DFT results

compound	symmetry	system	functional	result
Cu	Fm-3m, no. 225	atomic selenium adsorbed on the (111) surface, Se adsorbed at a mid-terrace hcp site, coordinated to 3 terrace Cu atoms, on unreconstructed stepped (557) with 12.4 Å terraces and close-packed, square-microfacet A steps, one Se every 7.6 Å along the step direction	DFT-PBEsol	height above the unrelaxed terrace 1.78 Å; shortest Se-Cu distance 2.33 Å
Ru	P63/mmc	solute Al on the (0001) surface, unreconstructed, with the A step (close-packed, with a square microfacet), on the vicinal (01-19) surface with terraces 10.5 Å wide on average, between A and B steps in turn, one Al per 8.1 Å of step, with Al in place of a top-layer Ru atom in the terrace's middle	DFT-PBEsol	height above the unrelaxed terrace 0.08 Å; shortest Al-Ru distance 2.70 Å